formula	space group	case	functional	remark	result
Al2SbAs	P-4m2	interstitial B, an ordered alloy	DD-RSH-CAM	a lower state may be missing; this method missed its lab check on levels	0–0 transition energy for electron capture starting from charge state +1 0.78 eV
cristobalite-like germanium diselenide	I-42d	interstitial Mo atom	r²SCAN+rVV10 with HSE06 band edges	a lower state may be missing	ZPL (h⁺ capture at q = 0) 1.34 eV; E_rel (h⁺ capture at q = 0) 0.22 eV; average phonon energy ⟨ħω⟩ for hole trapping at a defect of charge 0 18 meV; lower-bound Huang-Rhys factor for capture of a hole by the defect with charge 0 11.9; classical hole capture barrier (q = 0) 1.44 eV; spectral width of the emission at T = 300 K (h⁺ capture, initial q = 0) 0.26 eV
ordered Hf0.5Zr0.5O2	P2_1	Mn substituting for Hf, atomically ordered alloy	hybrid DFT (HSE06)	this method missed its lab check on levels	0–0 transition energy for electron capture starting from charge state -1 3.01 eV; Franck–Condon relaxation energy on electron trapping by the -1 charge state 1.53 eV; mean phonon energy of the q → q − 1 electron-capture transition with q = -1 68 meV; lower bound to the Huang-Rhys S factor for electron capture at a centre in charge state -1 22.5; classical activation energy for non-radiative electron capture by a centre of charge -1 0.36 eV; PL peak position for radiative electron capture by the -1 charge state 1.48 eV
ordered Mg0.75Cd0.25Te	P-43m	Ta substituting for Mg, atomically ordered alloy	hybrid DFT (HSE06)	-	0–0 transition energy for electron capture starting from charge state +2 2.08 eV; Franck–Condon relaxation energy on electron trapping by the +2 charge state 0.27 eV; mean phonon energy of the q → q − 1 electron-capture transition with q = +2 24 meV; lower bound to the Huang-Rhys S factor for electron capture at a centre in charge state +2 11.4; classical activation energy for non-radiative electron capture by a centre of charge +2 3.05 eV; PL peak position for radiative electron capture by the +2 charge state 1.81 eV